DFT results

Calculations on the (0 0 1) facet of monoclinic Cr2ZrS4 (space group C2/m, monoclinic) (thickness t = 10.8 Å) with PBEsol+DMFT yield a largest long-lived d-shell local moment in the paramagnetic state of 3.448 μB and a largest instantaneous d-electron local moment of 3.646 μB.

With PBEsol+DMFT, we obtain for a Co_In center in TlSe-type InGaTe2 (space group I4/mcm, tetragonal) (1 out of 8) a largest long-lived d-shell local moment in the paramagnetic state of 1.977 μB and a largest instantaneous d-electron local moment of 1.995 μB.

Calculations on a (010) film of MgPdF4 (about 13 Å thick ({110} on the underlying tetragonal axes), with H for the outermost F) with PBEsol+DMFT yield a largest long-lived d-shell local moment in the paramagnetic state of 1.902 μB and a largest instantaneous d-electron local moment of 1.929 μB.

With PBEsol+DMFT, we obtain for a Li_Cu center in cubic TaCo4Cu (space group F-43m, cubic) (1 out of 4) a largest long-lived d-shell local moment in the paramagnetic state of 0.425 μB and a largest instantaneous d-electron local moment of 1.496 μB.

With PBEsol+DMFT, we obtain for the (110) surface of TiPd4 (space group I4/m) (4.4 Å film) a largest long-lived d-shell local moment in the paramagnetic state of 0.335 μB, a largest instantaneous d-electron local moment of 1.563 μB and a quasiparticle mass enhancement factor m*/mb of 1.200.

Calculations on a Ni_Ir center in cubic Ti6IrBi (space group Pm-3, cubic) (1 out of 4) with PBEsol+DMFT yield a largest long-lived d-shell local moment in the paramagnetic state of 0.187 μB and a largest instantaneous d-electron local moment of 1.670 μB.

Calculations on a Nb_Ca center in fluorite calcium fluoride (1 out of 8) with PBEsol+DMFT yield a largest long-lived d-shell local moment in the paramagnetic state of 0.999 μB and a largest instantaneous d-electron local moment of 1.083 μB.

With PBEsol+DMFT, we obtain for a Fe_Pt center (site 2 of 4) in trigonal PtSeTe (space group P3m1, trigonal) (dopant: Fe, 6.25%) a largest long-lived d-shell local moment in the paramagnetic state of 0.804 μB and a largest instantaneous d-electron local moment of 1.779 μB.

With PBEsol+DMFT, we obtain for cubic HfMn4Ga (space group F-43m, cubic) (remark: doubtful: the result may owe much to the strain of another method's geometry) a largest long-lived d-shell local moment in the paramagnetic state of 0.905 μB and a largest instantaneous d-electron local moment of 2.217 μB.

With PBEsol+DMFT, we obtain for the (0 0 1) facet of tetragonal ScTiP (space group P4/nmm, tetragonal) (thickness t = 14.1 Å) a largest long-lived d-shell local moment in the paramagnetic state of 0.153 μB, a largest instantaneous d-electron local moment of 1.643 μB and a quasiparticle mass enhancement factor m*/mb of 1.101.

With PBEsol+DMFT, we obtain for a Li_Ti center in CsCl-type TiCo (1 out of 16) a largest long-lived d-shell local moment in the paramagnetic state of 0.508 μB and a largest instantaneous d-electron local moment of 1.625 μB.

Calculations on a Pb_Cu center in orthorhombic cuprous chromite (space group Cmcm, orthorhombic) (1 out of 8) with PBEsol+DMFT yield a largest long-lived d-shell local moment in the paramagnetic state of 2.863 μB and a largest instantaneous d-electron local moment of 3.019 μB.

Calculations on the (0 1 0) facet of orthorhombic W2MoVO8 (space group Cmm2, orthorhombic) (thickness t = 6.8 Å) with PBEsol+DMFT (remark: doubtful: the result may owe much to the strain of another method's geometry) yield a largest long-lived d-shell local moment in the paramagnetic state of 1.818 μB and a largest instantaneous d-electron local moment of 2.331 μB.

Calculations on a neutral V_Se center (next to 3 Cr) in monoclinic NbCr2Se6 (space group C2/m, monoclinic) (27-atom supercell) with PBEsol+DMFT yield a largest long-lived d-shell local moment in the paramagnetic state of 2.981 μB and a largest instantaneous d-electron local moment of 3.258 μB.

Calculations on cubic Ru9Zn7Sb8 (space group Fm-3m, cubic) with PBEsol+DMFT yield a largest long-lived d-shell local moment in the paramagnetic state of 0.100 μB and a largest instantaneous d-electron local moment of 1.406 μB.

Calculations on trigonal LiRhS2 (space group P-3m1, trigonal) with PBEsol+DMFT yield a largest long-lived d-shell local moment in the paramagnetic state of 0.000 μB and a largest instantaneous d-electron local moment of 1.159 μB.

With PBEsol+DMFT, we obtain for Ge substituting for Al in LaCo4Al (space group P-6m2) (1 in 6) a largest long-lived d-shell local moment in the paramagnetic state of 0.902 μB and a largest instantaneous d-electron local moment of 1.645 μB.

Calculations on the (1 1 0) facet of tetragonal NbAlC (space group P4/nmm, tetragonal) (thickness t = 4.4 Å) with PBEsol+DMFT yield a largest long-lived d-shell local moment in the paramagnetic state of 0.094 μB, a largest instantaneous d-electron local moment of 1.688 μB and a quasiparticle mass enhancement factor m*/mb of 1.060.

With PBEsol+DMFT, we obtain for tetragonal KRh2P2 (space group I4/mmm, tetragonal) a largest long-lived d-shell local moment in the paramagnetic state of 0.047 μB, a largest instantaneous d-electron local moment of 1.216 μB and a quasiparticle mass enhancement factor m*/mb of 1.050.

Calculations on the (10-10) facet of trigonal BaV2CoO8 (space group P-3, trigonal) (thickness t = 4.5 Å) with PBEsol+DMFT yield a largest long-lived d-shell local moment in the paramagnetic state of 1.047 μB and a largest instantaneous d-electron local moment of 1.587 μB.

With PBEsol+DMFT, we obtain for a N_O center (4-fold site) in rhombohedral Ni3O8 (space group R-3, rhombohedral) (1 out of 24) (remark: not the ground state) a largest long-lived d-shell local moment in the paramagnetic state of 1.627 μB and a largest instantaneous d-electron local moment of 1.770 μB.

With PBEsol+DMFT, we obtain for trigonal IrCo4Ag3 (space group P3m1, trigonal) a largest long-lived d-shell local moment in the paramagnetic state of 1.020 μB, a largest instantaneous d-electron local moment of 1.691 μB and a quasiparticle mass enhancement factor m*/mb of 2.580.

Calculations on the (0 1 0) facet of monoclinic CoCu5Al4 (space group C2/m, monoclinic) (thickness t = 4.0 Å) with PBEsol+DMFT yield a largest long-lived d-shell local moment in the paramagnetic state of 0.910 μB, a largest instantaneous d-electron local moment of 1.529 μB and a quasiparticle mass enhancement factor m*/mb of 1.852.

Calculations on a neutral H interstitial in CrZrCN (space group R3m) (28-atom cell) with PBEsol+DMFT (remark: not the ground state) yield a largest long-lived d-shell local moment in the paramagnetic state of 2.571 μB and a largest instantaneous d-electron local moment of 2.935 μB.